According to r2SCAN with HSE06 band edges, As on Te's site in IrSbTe [P213] has a (0/-1) acceptor level above the valence band of 0.01 eV and a (0/-1) acceptor level below the conduction band of 1.25 eV. According to hybrid DFT (HSE06), the SiP$_2$Se$_6$ (0001) surface [R3] (3 Se termination above P, from the bulk band edges) has an electron affinity χ of 4.5 eV. According to DFT (r2SCAN), the Sc$_3$Se (010) surface [Cmcm] (Se termination above 2 Sc) has a workfunction of 3.5 eV. According to hybrid DFT (HSE06), a random alloy of Cu2Cd0.667Zn0.333GeSe4 [I-42m] has a calculated bandgap energy of 0.8 eV. At the r2SCAN+rVV10 level, the C$_2$H$_7$N$_4$NaO$_2$ (010) surface [Pnma] (2 H termination above O and H) shows a scalar surface stress ½ Tr f (positive if tensile) of 0.2 N/m. At the hybrid DFT (HSE06) level, a chemically disordered alloy of In$_{5.25}$Ga$_{1.75}$Te$_{10}$ [R32] shows a calculated bandgap energy of 1.8 eV. At the r2SCAN+rVV10 level, the SrYAgSe$_3$ (011) surface [Cmcm] (Ag termination above Se) shows a γ$_{surf}$ of 0.6 J/m2. At the hybrid DFT (HSE06) level, interstitial Be in ZnBeTe2 [Pmn21] (remark: further charges may be stable) shows a (+2/0) transition level above the valence band of 1.43 eV, a (+2/0) transition level below the conduction band of 1.19 eV, a (0/-1) acceptor level above the valence band of 2.19 eV, a (0/-1) acceptor level below the conduction band of 0.44 eV, a (-1/-2) double acceptor level above the valence band of 2.56 eV and a (-1/-2) double acceptor level below the conduction band of 0.07 eV. According to hybrid DFT (HSE06), the CsV$_3$O$_6$(SeO$_3$)$_2$ (10$\bar{1}$0) surface [P6$_3$] (O termination above half a plane of O, half a plane of O and CsVSe, from the bulk band edges) has an ionization energy of 8.8 eV. At the r2SCAN with HSE06 band edges level, an interstitial fluorine atom (F$_{i}$) in zinc-blende GeSi [F$\bar{4}$3m] (optimal growth conditions for forming the defect) shows a defect formation enthalpy with the Fermi energy at midgap of 2.21 eV. At the hybrid DFT (HSE06) level, a sulfur vacancy defect (Vac$_{S}$) in Ag$_2$In$_2$SeS$_3$ [C2] (site multiplicity 2, Wyckoff letter b, coordinates 0, 0.25, 0.5) (remark: further charges may be stable) shows a (+2/0) transition level above the valence band of 0.37 eV and a (+2/0) transition level below the conduction band of 0.97 eV. According to r2SCAN with HSE06 band edges, silicon at the aluminum position (Si$_{Al}$) in Ca$_3$Al$_2$P$_4$ [C2/c] (remark: further charges may be stable) has a N$_{unpaired}$ (q = +1) of 0.00 and a N$_{unpaired}$ (q = 0) of 1. According to r2SCAN with HSE06 band edges, a bismuth antisite on the scandium site (Bi$_{Sc}$) in bismuth scandate [R3c] (optimal growth conditions for forming the defect) (remark: further charges may be stable) has a defect formation enthalpy with the Fermi energy at midgap of 0.81 eV. At the r2SCAN+rVV10 with HSE06 band edges level, a lead vacancy defect (Vac$_{Pb}$) in B1 lead selenide (optimal growth conditions for forming the defect) shows a defect formation enthalpy with the Fermi energy at midgap of -0.02 eV. According to r2SCAN+rVV10, a (001) slab of barium lanthanum aluminum telluride (BaLaAlTe₄) [P2₁/m] (top layer Ba, then Te, from the bulk band edges) has an electron affinity χ of 2.2 eV. At the DFT (r2SCAN) level, the Na$_2$RuO$_3$ (010) surface [C2/c] (half a plane of Na$_2$Ru$_2$ termination above 2 O) shows an on-site magnetic moment μ of the outermost Ru atoms of 0.50 μB.